{"formula": "BaCu2SnSe4", "sg": "P3121", "xc": "an optimally tuned hybrid (PBE-based)", "tuned share of exact exchange at short range [%]": 33.5, "spread of the Wannier function that it's tuned on [Å²]": 2.59}
{"formula": "Cd7Pt4Sr3", "sg": "Immm", "case": "(011) face", "xc": "r2SCAN meta-GGA", "work function [eV]": 3.44}
{"formula": "Tm2Hg", "sg": "Pnma", "case": "(100) surface", "xc": "r2SCAN+rVV10", "surface energy [J/m²]": 1.55}
{"formula": "Ti2In3FeO10", "sg": "P2_1", "xc": "r2SCAN+U", "net magnetic moment [μB per atom]": 0.00}
{"formula": "Fe7Co", "sg": "Im-3m", "case": "wavelength: 633, thickness: 10", "xc": "r2SCAN, for the best-conducting or the mean polarisation", "remark": "above a zero of ε1 at 2.05 eV that is too damped to count", "energy of the lowest plasmon for the best-conducting or the mean polarisation [eV]": 7.08}
{"formula": "Nb4N5", "sg": "I4/m", "case": "double counting: following, bands: pbesol, kelvin: 600", "xc": "PBEsol+DMFT at 600 K, paramagnetic, with an assumed rate for phonons", "remark": "with mostly assumed scattering", "paramagnet's resistivity at 600 K by DMFT [μΩ cm]": 32, "paramagnet's Seebeck coefficient at 600 K by DMFT [μV/K]": 2.2}
{"formula": "Sc6SbSe4", "sg": "Cmcm", "xc": "r2SCAN meta-GGA", "density [g/cm³]": 4.99, "energy above competing phases [meV/atom]": 43, "cohesive energy [eV/atom]": 4.88, "states at Fermi level [per eV per atom]": 0.70}
{"formula": "Ga3Co4Ti", "sg": "I4/mmm", "xc": "r2SCAN meta-GGA", "formation energy [eV per atom]": -0.34}
{"formula": "LaYTe3", "sg": "Cmcm", "case": "bands: hse06, direction: fastest, kelvin: 300, field: 100, length: 50, height: 0.2", "xc": "ensemble Monte Carlo (on r2SCAN's valleys corrected by HSE06, with an input set by hand)", "remark": "with an input chosen by hand", "maximum drift velocity of electrons [10⁷ cm/s]": 0.513, "field at which electrons reach 90% of their maximum velocity [kV/cm]": 44, "field at the electrons' peak velocity [kV/cm]": 60, "fall of the electrons' velocity between the field of its maximum and twice that field [%]": 27, "drift velocity of electrons at 100 kV/cm [10⁷ cm/s]": 0.42, "mean energy of electrons at 100 kV/cm [eV]": 0.199}
{"formula": "CaV2As2O8F2", "sg": "C2", "xc": "r2SCAN+U", "net magnetic moment [μB per atom]": 0.00}
{"formula": "GaLaOS2", "sg": "Pbcm", "xc": "an independent-particle absorption spectrum (r2SCAN, shifted to HSE06's gap)", "computed height of the onset of absorption above the band gap [eV]": 0.40, "birefringence at 589 nm": 0.151, "refractive index at 589 nm": 2.54}
{"formula": "C36 Ni2Mg", "sg": "P6_3/mmc", "xc": "r2SCAN+rVV10", "remark": "the magnetic order is undecided", "largest atomic moment [μB]": 0.36, "magnetisation [T]": 0.16, "size of the spin polarisation at Fermi level [%]": 41, "lead of parallel spins over the best other order [meV per magnetic atom]": 0.0}